Simulation summary

r2SCAN+D4 run on P₂ICl₇ [P2₁, #4] finished: volume = 30 Å³/atom
r2SCAN+U run on CoSnF7 [Cmcm] finished: volume = 13 Å³/atom